Simulation summary

formula; symmetry; case; functional; lowest zone-centre optic mode frequency (negative when imaginary) [1/cm]
InBAs2; P-4m2; +4.5% biaxial strain in the (001) plane, other dimensions held; PET-OMAD-S (machine-learned potential); 86.08
MoPtMn2; F-43m; -; MACE-MPA-0 (machine-learned potential); 111.0
KLaTiBiO6; F-43m; -; MACE-MPA-0 (machine-learned potential); -245.8
Al3C2F; P-4m2; -; PET-OMat-S (machine-learned potential); -134.4
TaCuAl; Cmmm; -; MACE-MPA-0 (machine-learned potential); 90.20
wurtzite gallium(III) antimonide; P6_3mc; +0.5% biaxial strain in the (0001) plane; DFT (PBEsol); 37.95
AlCu; P-6m2; +1% uniaxial strain along [1-100]; DFT (PBE); 169.9
AuAg7InGa; Pm; -; MACE-MPA-0 (machine-learned potential); 29.50
Ba2TiRuO6; Pmm2; -; SevenNet-0 (machine-learned potential); -95.72
ordered Cd0.625Zn0.375Te; Cm; -; PET-MAD-S 1.6 (machine-learned potential); 25.08
ordered SrTi0.5Hf0.5O3; I4/m; -; MACE-MPA-0 (machine-learned potential); -39.72
CSi5; I-4m2; -; GFN1-xTB (tight binding); 130.5
BaAl2ZrO6; R32; -; MACE-MPA-0+D3(BJ) (machine-learned potential); -252.6
RbO3Br; R3m; -; r2SCAN meta-GGA; 78.66
Hf2NbCN2; I4mm; -; PET-OMat-S (machine-learned potential); 122.3
B6N5P; P-6m2; -; rev-vdW-DF2; -580.1